[transition-state theory on rev-vdW-DF2//r2SCAN+rVV10] Rh(111) (clean surface), MoO2Cl2 adsorbed on a full inhibitor layer of aniline (bound by aniline → C6H6N* + ½ H2; 3.0 per nm²), less one molecule per cell,, 0.99 nm² periodic slab model (remark: not checked against measurements; its electronic state is in doubt; r2SCAN+rVV10's magnetism here may be an artefact; with estimated vibrations): Arrhenius parameter Ea of molecular desorption at 400 °C = 2.19 eV, decadic logarithm of the molecular desorption rate constant in s⁻¹ at 250 °C = -4.0, decadic logarithm of the molecular desorption rate constant in s⁻¹ at 400 °C = 0.7, decadic logarithm of the molecular desorption rate constant in s⁻¹ at 550 °C = 3.6
[transition-state theory on HSE06-D3(BJ)//r2SCAN+rVV10] hydroxylated (-111) surface of monoclinic ZrO2, with 4.5 bridging OH groups per nm², H2O adsorbed on a full inhibitor layer of ethanol (bound by EtOH + OH* → C2H5O* + H2O; 4.5 per nm²), 1.33 nm² periodic slab model (remark: r2SCAN+rVV10 missed its lab check on layers' densities and losses): Arrhenius parameter Ea of molecular desorption at 250 °C = 1.10 eV, decadic logarithm of the molecular desorption rate constant in s⁻¹ at 150 °C = 3.8, decadic logarithm of the molecular desorption rate constant in s⁻¹ at 250 °C = 6.3, decadic logarithm of the molecular desorption rate constant in s⁻¹ at 350 °C = 8.0, decadic logarithm of the molecular desorption rate constant in s⁻¹ at 450 °C = 9.2
[transition-state theory on HSE06-D3(BJ)//r2SCAN+rVV10] SiO2(101) (α-cristobalite, NH2 coverage 4.9 nm⁻²), (cyclopentadienyl)tris(dimethylamido)hafnium adsorbed, 1.63 nm² periodic slab model (remark: not checked against measurements; the slab has a lower form; the surface is metastable, as it has a lower form): Arrhenius parameter Ea of molecular desorption at 250 °C = 0.83 eV, decadic logarithm of the molecular desorption rate constant in s⁻¹ at 150 °C = 8.9, decadic logarithm of the molecular desorption rate constant in s⁻¹ at 250 °C = 10.8, decadic logarithm of the molecular desorption rate constant in s⁻¹ at 350 °C = 12.1, decadic logarithm of the molecular desorption rate constant in s⁻¹ at 450 °C = 13.0
[transition-state theory on r2SCAN+rVV10] bare W(110), MoOCl4 adsorbed on a full inhibitor layer of butanethiol (bound by BuSH → C4H9S* + ½ H2; 6.1 per nm²), less one molecule per cell,, 1.48 nm² cell (remark: not checked against measurements; the reference layer relaxed to a lower form; with estimated vibrations): Arrhenius parameter Ea of molecular desorption at 400 °C = 4.16 eV, lg(A/s⁻¹) for desorption of the undissociated molecule, T = 400 °C = 18.0, decadic logarithm of the molecular desorption rate constant in s⁻¹ at 250 °C = -22.2, decadic logarithm of the molecular desorption rate constant in s⁻¹ at 400 °C = -13.2, decadic logarithm of the molecular desorption rate constant in s⁻¹ at 550 °C = -7.5
[transition-state theory on rev-vdW-DF2//r2SCAN+rVV10] amorphous WO3 with 4.1 OH per nm² (a model of tungsten's native oxide), carrying the product of O-H* + Ru(dmpd)2 → O-Ru(dmpd)* + Hdmpd, H2 adsorbed, 1.46 nm² cell (remark: not checked against measurements; one patch of a glass that a learned potential made; the precursor's own reaction is doubtful): Arrhenius parameter Ea of molecular desorption at 250 °C = 0.34 eV, decadic logarithm of the molecular desorption rate constant in s⁻¹ at 150 °C = 11.5, decadic logarithm of the molecular desorption rate constant in s⁻¹ at 250 °C = 12.3, decadic logarithm of the molecular desorption rate constant in s⁻¹ at 350 °C = 12.8, decadic logarithm of the molecular desorption rate constant in s⁻¹ at 450 °C = 13.2
[transition-state theory on rev-vdW-DF2//r2SCAN+rVV10] clean (100)-oriented TiN surface, bis(acetylacetonato)dicarbonylruthenium adsorbed, 1.78 nm² periodic slab model (remark: not checked against measurements; the adsorbed molecule has a nearly broken bond): Arrhenius parameter Ea of molecular desorption at 250 °C = 2.97 eV, decadic logarithm of the molecular desorption rate constant in s⁻¹ at 150 °C = -15.5, decadic logarithm of the molecular desorption rate constant in s⁻¹ at 250 °C = -8.8, decadic logarithm of the molecular desorption rate constant in s⁻¹ at 350 °C = -4.2, decadic logarithm of the molecular desorption rate constant in s⁻¹ at 450 °C = -0.9
[transition-state theory on r2SCAN+rVV10] Cu(111) (clean surface), bis(ethylcyclopentadienyl)ruthenium adsorbed on a full inhibitor layer of 1,2,4-triazole (bound by triazole → C2H2N3* + ½ H2; 5.4 per nm²), less one molecule per cell,, 1.48 nm² periodic slab model (remark: not checked against measurements; with estimated vibrations): Arrhenius parameter Ea of molecular desorption at 250 °C = 0.65 eV, lg(A/s⁻¹) for desorption of the undissociated molecule, T = 250 °C = 18.2, decadic logarithm of the molecular desorption rate constant in s⁻¹ at 150 °C = 10.5, decadic logarithm of the molecular desorption rate constant in s⁻¹ at 250 °C = 12.0, decadic logarithm of the molecular desorption rate constant in s⁻¹ at 350 °C = 13.0
[transition-state theory on rev-vdW-DF2//r2SCAN+rVV10] bare Ru(0001), bis(hexafluoroacetylacetonato)copper adsorbed on a full inhibitor layer of aniline (bound by aniline → C6H6N* + ½ H2; 1.9 per nm²), less one molecule per cell,, 1.57 nm² cell (remark: not checked against measurements; with estimated vibrations): Arrhenius parameter Ea of molecular desorption at 250 °C = 3.42 eV, decadic logarithm of the molecular desorption rate constant in s⁻¹ at 150 °C = -19.4, decadic logarithm of the molecular desorption rate constant in s⁻¹ at 250 °C = -11.6, decadic logarithm of the molecular desorption rate constant in s⁻¹ at 350 °C = -6.3
[transition-state theory on r2SCAN+rVV10] Cu2O(100) with 5.6 bridging OH/nm² (model of native copper oxide), HfCl4 adsorbed on a full inhibitor layer of acetylacetone (enol) (bound by Hacac + OH* → C5H7O2* + H2O; 2.8 per nm²), less one molecule per cell,, 1.43 nm² periodic slab model (remark: not checked against measurements; with estimated vibrations): Arrhenius parameter Ea of molecular desorption at 250 °C = 1.99 eV, lg(A/s⁻¹) for desorption of the undissociated molecule, T = 250 °C = 17.1, decadic logarithm of the molecular desorption rate constant in s⁻¹ at 150 °C = -6.5, decadic logarithm of the molecular desorption rate constant in s⁻¹ at 250 °C = -2.0, decadic logarithm of the molecular desorption rate constant in s⁻¹ at 350 °C = 1.1
[transition-state theory on optB88-vdW//r2SCAN+rVV10] bare Mo(110), Mo(CO)6 adsorbed on a full inhibitor layer of (dimethylamino)dimethyl(octyl)silane (bound by SiMe2(nOct)(NMe2) → SiC12H28N* + ½ H2; 2.6 per nm²), 1.54 nm² cell (remark: not checked against measurements; with estimated vibrations): Arrhenius parameter Ea of molecular desorption at 250 °C = 0.66 eV, decadic logarithm of the molecular desorption rate constant in s⁻¹ at 150 °C = 8.5, decadic logarithm of the molecular desorption rate constant in s⁻¹ at 250 °C = 10.1, decadic logarithm of the molecular desorption rate constant in s⁻¹ at 350 °C = 11.1
[transition-state theory on optB88-vdW//r2SCAN+rVV10] OH-terminated amorphous HfO2 (6.7 OH nm⁻²), HfCl4 adsorbed on a full inhibitor layer of 1,3-dimethylimidazol-2-ylidene (bound by IMe + H* → C5H9N2*; 0.8 per nm²), 1.19 nm² periodic slab model (remark: not checked against measurements; one patch of a glass that a learned potential made; with estimated vibrations): Arrhenius parameter Ea of molecular desorption at 250 °C = 3.05 eV, decadic logarithm of the molecular desorption rate constant in s⁻¹ at 150 °C = -18.1, decadic logarithm of the molecular desorption rate constant in s⁻¹ at 250 °C = -11.2, decadic logarithm of the molecular desorption rate constant in s⁻¹ at 350 °C = -6.5
[transition-state theory on r2SCAN+rVV10] bare Pt(111), MoCl5 adsorbed on a full inhibitor layer of pyridine (bound by pyridine → C5H4N* + ½ H2; 4.2 per nm²), 1.67 nm² cell (remark: not checked against measurements; each molecule is taken to wait as the bound ion; the adsorbed precursor is ionized, so this holds only at about one per cell; with estimated vibrations): Arrhenius parameter Ea of molecular desorption at 400 °C = 2.16 eV, lg(A/s⁻¹) for desorption of the undissociated molecule, T = 400 °C = 16.8, decadic logarithm of the molecular desorption rate constant in s⁻¹ at 250 °C = -4.0, decadic logarithm of the molecular desorption rate constant in s⁻¹ at 400 °C = 0.7, decadic logarithm of the molecular desorption rate constant in s⁻¹ at 550 °C = 3.6
[transition-state theory on r2SCAN+rVV10] Ta(110) (clean surface), tricarbonyl(trimethylenemethane)ruthenium adsorbed, 1.23 nm² periodic slab model (remark: the adsorbed molecule has a nearly broken bond): Arrhenius parameter Ea of molecular desorption at 250 °C = 8.42 eV, lg(A/s⁻¹) for desorption of the undissociated molecule, T = 250 °C = 20.3, decadic logarithm of the molecular desorption rate constant in s⁻¹ at 150 °C = -80.0, decadic logarithm of the molecular desorption rate constant in s⁻¹ at 250 °C = -60.8, decadic logarithm of the molecular desorption rate constant in s⁻¹ at 350 °C = -47.8, decadic logarithm of the molecular desorption rate constant in s⁻¹ at 450 °C = -38.4
[transition-state theory on HSE06-D3(BJ)//r2SCAN+rVV10] rutile SnO2(110), hydroxylated (terminal OH: 4.7 nm⁻², bridging OH: 4.7 nm⁻²), MoF6 adsorbed, 1.29 nm² periodic slab model (remark: not checked against measurements; includes a surface proton's move; sensitive to the slab's thickness): Arrhenius parameter Ea of molecular desorption at 250 °C = 1.22 eV, decadic logarithm of the molecular desorption rate constant in s⁻¹ at 150 °C = 2.9, decadic logarithm of the molecular desorption rate constant in s⁻¹ at 250 °C = 5.7, decadic logarithm of the molecular desorption rate constant in s⁻¹ at 350 °C = 7.6, decadic logarithm of the molecular desorption rate constant in s⁻¹ at 450 °C = 8.9
[transition-state theory on rev-vdW-DF2//r2SCAN+rVV10] clean (110)-oriented NiAl surface, tricarbonyl(2,3-dimethylbutadiene)ruthenium adsorbed, 0.92 nm² periodic slab model (remark: not checked against measurements; the adsorbed molecule has a nearly broken bond): Arrhenius parameter Ea of molecular desorption at 250 °C = 1.16 eV, decadic logarithm of the molecular desorption rate constant in s⁻¹ at 150 °C = 6.1, decadic logarithm of the molecular desorption rate constant in s⁻¹ at 250 °C = 8.8, decadic logarithm of the molecular desorption rate constant in s⁻¹ at 350 °C = 10.5, decadic logarithm of the molecular desorption rate constant in s⁻¹ at 450 °C = 11.8
[transition-state theory on rev-vdW-DF2//r2SCAN+rVV10] W-terminated WC(0001), bare, tricarbonyl(trimethylenemethane)ruthenium adsorbed on a full inhibitor layer of aniline (bound by aniline → C6H6N* + ½ H2; 3.4 per nm²), less one molecule per cell,, 0.88 nm² periodic slab model (remark: not checked against measurements; the layer has a lower form; with estimated vibrations): Arrhenius parameter Ea of molecular desorption at 250 °C = 1.77 eV, decadic logarithm of the molecular desorption rate constant in s⁻¹ at 150 °C = -0.9, decadic logarithm of the molecular desorption rate constant in s⁻¹ at 250 °C = 3.1, decadic logarithm of the molecular desorption rate constant in s⁻¹ at 350 °C = 5.9